PET-MAD-S 1.6+D3(BJ) (machine-learned potential) gives orthorhombic N2NbTa (space group Imm2, #44) (remark: without LO-TO splitting) a top optical phonon of 646 cm-1.
PBEsol gives a sheet of AlCoP2S6 an ionization energy of 4.89 eV.
In the lab, TeZn (F-43m) shows a shear modulus of 23.5 GPa and a Young's modulus of 61.3 GPa (bulk sample, nanoindentation). optB88-vdW gives wurtzite TeZn (space group P6_3mc, #186) a shear modulus (Hill average) of 21.37 GPa, a Young's modulus (Hill average) of 55.17 GPa, an elastic constant C11 of 74.73 GPa, an elastic constant C12 of 32.11 GPa and an elastic constant C13 of 23.51 GPa.
PBE gives orthorhombic Ca2O6TiZr (space group Pmm2, #25) a static permittivity of 24.6.
r2SCAN gives monoclinic As5In8P3 (space group Pm, #6) (-2% biaxial strain in the (001) plane) a volume of 26.6 Å³/atom.
PBE gives trigonal C3Nb2W (space group P-3m1, #164) (+2% biaxial strain in the (0001) plane) a volume of 11.3 Å³/atom.
PBEsol predicts that BAl3As4 (space group Amm2) has an energy of formation of -0.17 eV/atom.
PBE+U gives Na2NiVF7 (space group Imma) a net moment of 0.00 μB/atom.
PBE predicts that Nb2CO (space group P-6m2) (+4.5% shear strain between [11-20] and [1-100]) has a density of states within about 0.2 eV of the Fermi level of 0.107 states/eV per atom, an energy relative to the unstrained cell of 10.37 meV/atom and a shear stress of 6.663 GPa.
PBEsol gives γ-O3W (+1.2% biaxial strain in the (100) plane) a strain normal to the (100) plane of -0.781 %.
LDA predicts that orthorhombic NbO6ScSr2 (space group Amm2, #38) (remark: doubtful) has a hole mass (harmonic mean over directions) of 1.429 m_e.
LDA predicts that orthorhombic GaInNSb (space group Pmc2_1, #26) has a density of states within about 0.2 eV of the Fermi level of 0.123 states/eV per atom.
PBE+D3(BJ) gives monoclinic Mo2SSe3 (space group P2/m, #10) (+4.5% shear strain between [010] and [001]) a computed band gap of 0.66 eV.
PBEsol gives GeSi2N4 (space group Pm) a computed band gap of 3.55 eV.
PBE+D3(BJ) predicts that trigonal Hf3Te10V2 (space group P-3m1, #164) has a density of 8.031 g/cm³, a mean distance to the nearest neighbour of 2.798 Å, a lattice constant a of 3.778 Å, a lattice constant c of 32.01 Å and a mean distance from the Te site to its 3 nearest neighbours of 2.798 Å.
r2SCAN predicts that CoGa (space group Pm-3m) (on the lattice of CoFe) has a density of states within about 0.2 eV of the Fermi level of 0.457 states/eV per atom, a mean Fermi velocity of 3.630 10⁵ m/s, a spin polarisation near the Fermi level of 58.46 % and a largest spin moment on one atom of 0.242 μB.